Relaxed structures from a DFT study of Mn on Al's site at the As core of the perfect 60° dislocation in AlAs (F-43m)

They can include metastable forms and reference structures, such as a clean host or a free molecule. Learned potentials proposed many of the starting structures, and made any amorphous part.

The host after the guest has left (288 Al and 288 As atoms), relaxed in r2SCAN:
576
Lattice="18.933 -19.7561 -0.9002 22.6942 19.7561 0.4501 0 0 16.0645" pbc="T T T"
As 24.83 -0.432 -0.25
As 23.029 -3.705 0.002
Al 18.359 -2.878 0
Al 25.337 -2.866 0.002
Al 23.194 -6.17 0.129
As 16.122 -3.754 0.09
As 20.668 -16.876 0.188
Al 16.139 -16.062 0.25
Al 23.041 -16.04 0.176
As 23.204 -13.569 0.216
Al 18.595 -12.751 0.247
Al 25.562 -12.772 0.232
As 25.62 -10.278 0.215
Al 20.942 -9.454 0.208
As 20.886 -6.991 0.152
As 27.972 -6.919 0.188
Al 16.282 -6.202 0.217
Al 30.309 -5.994 0.244
As 30.356 -3.427 0.154
As 16.294 -13.609 0.309
As 18.636 -10.291 0.253
Al 27.961 -9.44 0.259
As 14.052 -7.146 0.339
Al 14.092 -9.554 0.355
Al 11.666 -3.068 0.416
Al 32.896 -2.764 0.443
As 11.784 -10.313 0.489
Al 9.478 -6.35 0.605
As 40.478 -0.442 0.59
Al 35.966 0.432 0.63
As 7.156 -7.051 0.706
As 9.451 -3.954 0.742
As 33.573 -0.367 0.696
Al 5.14 -2.85 0.845
As 36.524 2.85 0.768
Al 32.19 3.941 0.94
Al 34.489 7.033 0.884
As 5.689 -0.421 1.008
Al 1.223 0.444 1.018
As 32.171 6.339 0.991
Al 8.077 0.398 1.083
As 8.844 2.781 1.131
As 29.927 3.11 1.058
Al 29.852 10.291 1.089
Al 27.587 7.085 1.166
As 27.549 9.508 1.186
Al 11.347 3.487 1.325
As 11.328 6.023 1.267
As 25.333 6.191 1.293
Al 13.666 6.936 1.32
As 20.682 9.449 1.326
As 13.673 9.456 1.254
Al 16.021 10.276 1.314
Al 22.99 10.29 1.29
As 23.043 12.747 1.316
As 16.087 12.763 1.311
Al 18.448 13.567 1.343
Al 25.348 13.607 1.266
As 25.514 16.062 1.341
Al 25.463 3.746 1.357
As 18.415 6.156 1.379
Al 20.724 6.987 1.361
As 18.652 16.031 1.4
Al 21.03 16.881 1.397
As 16.26 2.843 1.469
As 23.223 2.861 1.467
Al 18.569 3.691 1.477
As 14.468 -0.502 1.726
As 28.267 -0.368 1.737
Al 16.714 0.395 1.699
Al 23.641 0.426 1.724
As 21.385 -0.437 1.758
As 19.534 -3.715 2.032
Al 21.812 -2.878 1.988
Al 30.256 0.919 2.005
As 26.624 -3.654 2.053
Al 14.956 -2.937 2.08
Al 28.968 -2.765 2.098
As 17.221 -16.909 2.246
Al 19.552 -16.036 2.203
As 19.726 -13.575 2.249
Al 22.053 -12.739 2.225
As 22.108 -10.27 2.218
Al 24.437 -9.453 2.214
As 17.432 -7.015 2.23
As 24.404 -6.974 2.152
Al 19.713 -6.171 2.158
Al 26.731 -6.135 2.176
Al 15.2 -12.761 2.336
As 29.122 -10.314 2.288
Al 17.496 -9.467 2.27
As 31.481 -6.888 2.28
As 12.838 -4.009 2.333
As 15.217 -10.328 2.369
Al 12.92 -6.398 2.364
Al 33.864 -6.138 2.413
Al 10.632 -9.543 2.519
As 34.029 -3.656 2.458
Al 36.465 -2.87 2.511
As 10.617 -7.142 2.578
As 37.019 -0.445 2.626
Al 39.392 0.418 2.601
Al 6.047 -6.223 2.732
Al 32.659 0.693 2.746
As 6.094 -3.789 2.834
Al 8.389 -3.087 2.761
Al 35.522 3.78 2.797
As 11.271 -1.1 2.881
As 33.23 3.061 2.921
As 35.595 6.206 2.874
As 2.291 -0.41 3.027
Al 4.671 0.451 3.041
Al 31.034 7.103 3.021
As 8.908 -0.695 3.063
As 5.241 2.881 3.089
Al 7.668 3.656 3.129
Al 28.778 3.905 3.095
As 30.997 9.509 3.076
As 7.781 6.142 3.157
As 28.741 6.312 3.156
Al 10.153 6.919 3.246
Al 12.509 10.336 3.242
Al 26.413 10.314 3.209
As 14.882 6.123 3.348
Al 24.177 7.011 3.306
As 17.192 9.444 3.329
As 24.127 9.46 3.289
Al 19.523 10.269 3.335
As 19.59 12.736 3.348
As 26.437 12.75 3.257
Al 21.921 13.577 3.334
As 12.646 2.731 3.388
As 26.611 2.905 3.368
Al 14.997 3.634 3.445
As 21.894 6.162 3.372
Al 17.215 6.965 3.375
As 22.124 16.036 3.397
Al 24.461 16.915 3.368
As 19.776 2.862 3.506
Al 22.055 3.707 3.463
Al 13.118 0.286 3.631
As 17.915 -0.437 3.748
Al 20.178 0.418 3.727
Al 27.053 0.495 3.702
As 24.831 -0.432 3.773
As 23.031 -3.706 4.025
Al 18.349 -2.873 4.021
Al 25.338 -2.866 4.022
Al 23.196 -6.171 4.149
As 16.106 -3.741 4.119
As 20.661 -16.874 4.203
Al 23.033 -16.028 4.199
As 23.201 -13.56 4.233
As 25.619 -10.269 4.234
Al 20.943 -9.456 4.228
As 20.888 -6.992 4.174
As 27.974 -6.918 4.207
Al 16.274 -6.191 4.238
As 30.358 -3.427 4.171
Al 16.141 -16.063 4.269
As 16.296 -13.609 4.333
Al 18.597 -12.751 4.268
Al 25.558 -12.759 4.258
As 18.638 -10.291 4.275
Al 27.962 -9.438 4.28
Al 30.311 -5.994 4.262
Al 11.625 -3.097 4.266
Al 14.082 -9.517 4.394
As 14.03 -7.095 4.403
As 11.784 -10.308 4.509
Al 32.898 -2.764 4.46
Al 9.466 -6.37 4.603
As 40.458 -0.443 4.599
Al 35.97 0.432 4.649
As 7.145 -7.059 4.716
As 9.433 -3.979 4.712
As 33.578 -0.367 4.714
As 36.524 2.851 4.787
Al 5.159 -2.841 4.873
Al 34.492 7.037 4.902
As 5.763 -0.418 5.041
Al 1.191 0.449 5.027
Al 32.191 3.944 4.957
As 32.173 6.343 5.008
Al 8.195 0.411 5.08
As 8.856 2.808 5.148
As 29.928 3.113 5.074
Al 29.848 10.284 5.104
Al 27.584 7.082 5.182
As 27.545 9.504 5.202
Al 11.358 3.51 5.343
As 11.329 6.038 5.279
As 25.331 6.188 5.309
Al 13.668 6.941 5.336
As 20.683 9.449 5.342
As 13.674 9.459 5.269
Al 16.021 10.277 5.329
Al 22.991 10.291 5.306
As 23.047 12.749 5.332
As 16.086 12.763 5.326
Al 25.354 13.609 5.283
Al 25.461 3.743 5.374
As 18.414 6.157 5.395
Al 20.724 6.987 5.376
Al 18.446 13.566 5.359
As 18.647 16.031 5.414
As 25.53 16.065 5.361
Al 21.022 16.879 5.411
As 16.258 2.851 5.484
As 23.22 2.86 5.484
Al 18.568 3.692 5.492
As 14.421 -0.499 5.665
Al 16.672 0.403 5.697
Al 23.628 0.424 5.741
As 21.366 -0.437 5.775
As 28.271 -0.367 5.754
Al 21.804 -2.877 6.005
Al 30.258 0.922 6.02
As 19.524 -3.712 6.051
As 26.626 -3.654 6.07
Al 14.906 -2.912 6.093
Al 28.97 -2.765 6.115
Al 19.553 -16.039 6.224
Al 22.056 -12.742 6.248
As 22.11 -10.273 6.238
Al 24.438 -9.453 6.237
As 17.426 -7.008 6.249
As 24.406 -6.975 6.171
Al 19.708 -6.169 6.175
Al 26.732 -6.135 6.194
As 17.224 -16.914 6.263
As 19.729 -13.578 6.268
As 29.124 -10.32 6.307
Al 17.495 -9.46 6.288
As 31.482 -6.89 6.297
As 12.706 -3.819 6.345
Al 15.198 -12.753 6.354
As 15.214 -10.317 6.39
Al 12.855 -6.247 6.391
Al 33.864 -6.139 6.43
Al 10.634 -9.529 6.535
As 34.03 -3.658 6.475
Al 36.467 -2.871 6.529
As 10.601 -7.125 6.592
As 37.023 -0.446 6.646
Al 39.399 0.414 6.625
Al 6.058 -6.212 6.749
As 6.142 -3.776 6.849
Al 8.46 -3.096 6.77
Al 32.66 0.695 6.762
Al 35.523 3.783 6.814
As 33.23 3.063 6.938
As 35.594 6.21 6.893
As 9.07 -0.726 7.015
As 2.259 -0.412 7.018
Al 4.624 0.456 7.02
Al 31.035 7.109 7.037
As 5.236 2.88 7.098
Al 28.779 3.907 7.111
As 31 9.516 7.092
Al 7.665 3.654 7.157
As 7.781 6.142 7.172
As 28.743 6.315 7.172
Al 26.415 10.318 7.226
Al 10.156 6.909 7.273
Al 24.176 7.011 7.322
As 17.193 9.447 7.345
As 24.129 9.461 7.305
Al 12.509 10.333 7.261
As 26.445 12.756 7.273
Al 21.919 13.576 7.349
As 12.671 2.744 7.371
As 26.612 2.906 7.384
As 14.887 6.137 7.365
As 21.892 6.16 7.388
Al 17.218 6.971 7.393
Al 19.524 10.27 7.351
As 19.589 12.736 7.363
As 22.117 16.034 7.409
Al 24.452 16.912 7.378
As 19.768 2.86 7.522
Al 14.997 3.653 7.456
Al 22.049 3.703 7.479
Al 13.178 0.29 7.596
Al 20.144 0.413 7.741
Al 27.053 0.495 7.716
As 17.866 -0.434 7.761
As 24.83 -0.432 7.784
As 23.029 -3.705 8.038
Al 18.317 -2.87 8.029
Al 25.337 -2.866 8.036
As 16.068 -3.733 8.126
As 20.667 -16.88 8.221
Al 23.041 -16.044 8.22
Al 20.944 -9.455 8.244
As 20.888 -6.992 8.187
As 27.975 -6.92 8.223
Al 23.195 -6.169 8.164
As 30.358 -3.428 8.188
Al 16.141 -16.065 8.283
As 16.298 -13.612 8.342
As 23.206 -13.572 8.253
Al 18.597 -12.751 8.283
Al 25.564 -12.772 8.281
As 18.639 -10.291 8.288
As 25.622 -10.278 8.254
Al 27.963 -9.442 8.297
Al 16.256 -6.18 8.251
Al 30.311 -5.995 8.278
Al 14.066 -9.479 8.396
As 13.995 -7.045 8.394
Al 11.614 -3.021 8.408
As 11.126 -0.639 8.362
As 11.778 -10.296 8.528
Al 32.898 -2.764 8.476
Al 9.457 -6.368 8.627
As 40.475 -0.446 8.621
As 7.139 -7.061 8.737
As 9.438 -3.988 8.749
As 33.576 -0.366 8.73
Al 35.968 0.432 8.665
As 36.524 2.851 8.802
Al 5.145 -2.854 8.877
Al 34.491 7.047 8.919
As 5.645 -0.428 9.014
Al 8.043 0.313 8.968
Al 32.192 3.947 8.973
As 32.173 6.347 9.024
Al 1.218 0.441 9.054
As 8.829 2.731 9.135
As 29.929 3.114 9.09
Al 29.846 10.285 9.121
Al 27.583 7.082 9.198
As 27.544 9.503 9.218
Al 11.335 3.432 9.337
As 11.327 5.993 9.294
As 25.33 6.188 9.325
As 13.671 9.45 9.286
Al 16.018 10.273 9.346
Al 22.988 10.288 9.321
As 23.043 12.745 9.346
As 16.086 12.76 9.343
Al 25.349 13.605 9.297
Al 25.46 3.743 9.39
As 18.411 6.152 9.411
Al 13.657 6.927 9.353
Al 20.721 6.984 9.393
As 20.681 9.446 9.358
Al 18.447 13.564 9.376
As 18.65 16.029 9.432
As 25.518 16.057 9.369
Al 21.028 16.878 9.43
As 16.248 2.844 9.498
As 23.219 2.859 9.499
Al 18.559 3.686 9.509
As 14.371 -0.501 9.749
Al 16.636 0.391 9.739
Al 23.625 0.423 9.75
As 21.363 -0.437 9.777
As 28.27 -0.367 9.768
Al 21.796 -2.877 10.014
Al 30.257 0.922 10.037
As 19.515 -3.711 10.053
As 26.626 -3.654 10.085
Al 14.899 -2.908 10.128
Al 28.969 -2.764 10.13
Al 19.555 -16.041 10.238
As 24.406 -6.976 10.185
Al 19.704 -6.167 10.184
Al 26.732 -6.136 10.209
As 17.225 -16.915 10.277
As 19.729 -13.579 10.281
Al 22.056 -12.744 10.26
As 22.111 -10.274 10.252
As 29.124 -10.33 10.321
Al 17.493 -9.46 10.297
Al 24.439 -9.455 10.251
As 17.422 -7.008 10.253
As 31.481 -6.892 10.313
Al 15.197 -12.753 10.357
As 15.211 -10.316 10.377
Al 12.851 -6.258 10.426
Al 33.863 -6.14 10.446
As 12.712 -3.837 10.424
As 34.03 -3.658 10.49
Al 36.466 -2.871 10.544
Al 10.629 -9.521 10.559
As 10.59 -7.118 10.622
Al 39.4 0.413 10.637
As 37.024 -0.447 10.66
Al 6.048 -6.211 10.766
Al 8.425 -3.03 10.773
Al 32.66 0.695 10.778
Al 35.522 3.783 10.829
As 6.127 -3.784 10.859
As 9.016 -0.698 10.892
As 35.593 6.21 10.906
As 33.23 3.063 10.953
As 2.291 -0.416 11.056
Al 4.679 0.427 11.079
As 5.246 2.861 11.121
Al 28.778 3.907 11.126
Al 31.034 7.11 11.053
As 30.997 9.517 11.11
Al 7.686 3.606 11.154
As 7.789 6.107 11.188
As 28.742 6.315 11.188
Al 26.412 10.315 11.242
Al 10.158 6.895 11.276
Al 24.176 7.01 11.338
As 24.127 9.459 11.321
Al 12.507 10.33 11.275
As 26.439 12.751 11.289
As 12.66 2.699 11.396
As 26.611 2.906 11.399
As 14.882 6.123 11.38
As 21.893 6.161 11.403
Al 17.213 6.965 11.407
As 17.192 9.444 11.36
Al 19.523 10.268 11.367
As 19.591 12.735 11.38
Al 21.922 13.576 11.366
As 22.126 16.034 11.428
Al 24.465 16.911 11.399
As 19.771 2.861 11.538
Al 14.982 3.633 11.47
Al 22.05 3.705 11.495
Al 27.051 0.495 11.73
As 17.899 -0.437 11.768
As 24.827 -0.432 11.796
Al 13.158 0.245 11.772
Al 20.165 0.416 11.75
As 23.027 -3.705 12.048
Al 18.331 -2.873 12.044
Al 25.335 -2.866 12.049
As 16.088 -3.74 12.14
As 20.667 -16.879 12.237
Al 23.042 -16.042 12.227
As 20.886 -6.992 12.197
As 27.974 -6.923 12.238
Al 23.193 -6.169 12.177
As 30.358 -3.428 12.203
Al 16.142 -16.066 12.295
As 16.297 -13.612 12.349
As 23.205 -13.571 12.266
Al 18.597 -12.753 12.295
Al 25.566 -12.779 12.285
As 18.638 -10.293 12.298
As 25.622 -10.283 12.266
Al 20.943 -9.456 12.255
Al 27.963 -9.446 12.309
Al 16.267 -6.188 12.263
Al 30.31 -5.996 12.294
Al 14.078 -9.518 12.399
As 14.024 -7.099 12.385
As 11.78 -10.303 12.543
Al 11.617 -3.063 12.501
Al 32.898 -2.765 12.492
As 11.061 -0.687 12.612
As 40.47 -0.445 12.637
Al 9.446 -6.347 12.657
As 33.579 -0.368 12.745
Al 35.972 0.431 12.68
As 7.134 -7.06 12.755
As 9.402 -3.958 12.767
As 36.525 2.85 12.816
Al 5.163 -2.836 12.889
Al 34.489 7.042 12.934
Al 8.309 0.26 12.982
Al 32.19 3.945 12.988
As 32.171 6.344 13.04
As 5.784 -0.439 13.063
Al 1.21 0.442 13.066
As 29.927 3.114 13.105
Al 29.844 10.286 13.138
As 8.873 2.725 13.163
Al 27.583 7.082 13.214
As 27.542 9.503 13.234
Al 11.346 3.463 13.341
As 11.335 6.01 13.311
As 25.33 6.188 13.341
As 13.674 9.455 13.301
Al 22.991 10.291 13.338
Al 25.354 13.608 13.314
Al 25.461 3.744 13.406
As 18.415 6.159 13.427
Al 13.665 6.934 13.365
Al 20.724 6.988 13.408
As 20.683 9.45 13.374
Al 16.02 10.276 13.361
As 23.047 12.748 13.364
As 16.087 12.762 13.358
Al 18.447 13.566 13.391
As 18.65 16.03 13.447
As 25.535 16.059 13.39
Al 21.026 16.878 13.444
As 16.259 2.845 13.514
As 23.221 2.86 13.515
Al 18.564 3.694 13.524
As 14.502 -0.494 13.808
As 21.372 -0.436 13.795
As 28.267 -0.368 13.783
Al 16.733 0.4 13.764
Al 23.632 0.424 13.766
Al 21.806 -2.876 14.03
Al 30.256 0.92 14.046
As 19.529 -3.714 14.067
As 26.624 -3.654 14.098
Al 14.926 -2.93 14.148
Al 28.967 -2.765 14.144
As 24.403 -6.976 14.199
Al 19.71 -6.17 14.199
Al 26.73 -6.136 14.222
As 17.222 -16.91 14.294
Al 19.554 -16.039 14.252
As 19.727 -13.578 14.297
Al 22.054 -12.743 14.273
As 22.108 -10.273 14.266
As 29.124 -10.326 14.337
Al 17.497 -9.467 14.311
Al 24.437 -9.456 14.262
As 17.43 -7.015 14.266
As 31.481 -6.891 14.329
Al 15.201 -12.767 14.371
As 15.22 -10.336 14.39
Al 12.899 -6.35 14.422
As 12.786 -3.961 14.435
Al 33.864 -6.14 14.462
As 34.031 -3.658 14.507
Al 10.628 -9.528 14.572
As 10.604 -7.124 14.63
Al 36.468 -2.87 14.561
As 37.025 -0.446 14.678
Al 39.402 0.416 14.656
Al 6.05 -6.218 14.787
Al 8.423 -3.091 14.83
Al 32.658 0.693 14.79
Al 35.522 3.779 14.843
As 6.116 -3.786 14.886
As 35.594 6.204 14.92
Al 4.669 0.437 15.038
As 33.229 3.06 14.968
As 2.287 -0.414 15.063
As 5.245 2.868 15.131
Al 28.778 3.906 15.143
Al 31.034 7.107 15.07
As 30.997 9.513 15.125
As 11.305 -0.973 15.247
As 8.897 -0.683 15.161
Al 7.681 3.614 15.151
As 7.788 6.113 15.199
As 28.742 6.313 15.204
Al 10.156 6.902 15.289
As 24.128 9.461 15.338
Al 12.508 10.331 15.29
Al 26.413 10.316 15.259
As 26.439 12.752 15.309
As 12.669 2.769 15.433
As 26.611 2.906 15.416
As 14.89 6.139 15.396
As 21.894 6.164 15.42
Al 17.221 6.974 15.424
Al 24.177 7.012 15.355
As 17.195 9.45 15.377
Al 19.525 10.272 15.383
As 19.591 12.738 15.396
Al 21.921 13.578 15.381
As 22.123 16.036 15.442
Al 24.459 16.913 15.405
Al 15.013 3.656 15.491
Al 22.053 3.708 15.511
As 19.775 2.863 15.553
Al 27.053 0.495 15.747
As 17.939 -0.44 15.805
Al 13.248 0.367 15.755
Al 20.194 0.42 15.78
